DFT results

A Se atom occupying a Te lattice site in orthorhombic AgAlSTe (space group No. 24) (on 1 of 8 sublattice sites) was studied in WC, where its computed widest DOS gap near the Fermi level EF equals 0.935 eV and its computed ε(lowest unoccupied) − ε(highest occupied) equals 0.935 eV.
A neutral F interstitial in trigonal BiF6HgNa (space group No. 143) (27-atom supercell) was studied in hybrid DFT (HSE06), where its computed widest DOS gap near the Fermi level EF equals 2.533 eV, its computed ε(lowest unoccupied) − ε(highest occupied) equals 2.533 eV, its total magnetization of the cell equals 1 Bohr magnetons and its largest on-site spin moment equals 0.694 Bohr magnetons.
monoclinic GeO5SnSr (space group No. 15) was studied in r²SCAN+rVV10+SOC, where its computed widest DOS gap near the Fermi level EF equals 3.335 eV and its computed ε(lowest unoccupied) − ε(highest occupied) equals 3.335 eV.
Within DFT (LDA), a neutral Hf vacancy in CsRbAg2HfSe4 (space group P2) (36-atom cell) (remark: doubtful: the moment doesn't fit the electron count, so bands are partly filled on this k-mesh) is found to have a computed widest DOS gap near the Fermi level EF of 1.231 eV and a computed ε(lowest unoccupied) − ε(highest occupied) of 0.000 eV.